Al2 Ga2 N1 P1 Sb2 (P2) / revPBE / computed bandgap energy: 0.00 eV